Formula	Space group	System	Method	Separation of the indium–nitrogen neighbours most extended by the load at 0% applied tensile strain [Å]	Separation of the indium–nitrogen neighbours most extended by the load at 1% applied tensile strain [Å]	Separation of the indium–nitrogen neighbours most extended by the load at 2.5% applied tensile strain [Å]	Separation of the indium–nitrogen neighbours most extended by the load at 5% applied tensile strain [Å]	Separation of the indium–nitrogen neighbours most extended by the load at 7.5% applied tensile strain [Å]	Separation of the indium–nitrogen neighbours most extended by the load at 10% applied tensile strain [Å]
GaN	P6$_{3}$mc, No. 186	ordered substitutional alloy with In occupying 1/4 of the Ga sites, wurtzite phase, neutral Ga$_{3}$InN$_{4}$ cell with P3m1 symmetry, In ordered in complete (0001) layers, under uniaxial tensile stress along [0001]	r²SCAN	2.176	2.189	2.208	2.251	2.304	2.374